First-principles data

Crystal	Case	Functional	Remark	Energy of the final state relative to the neutral passivated site alone and H2 in the gas [eV]
an N dangling bond (backed by two Ga and one Al) near the interface of Si3N4 on the polar faces of Al0.25Ga0.75N	1.0 Å into the Al0.25Ga0.75N from interface 2, the N face, (000-1), of Al0.25Ga0.75N against Si3N4, total charge 0, reaction: N-H + H′2 → N-H′ + HH′	hybrid DFT (HSE06)	one path at one site in one model; an end point may not be fully relaxed; the path dips below its end; not checked against measurements	0.88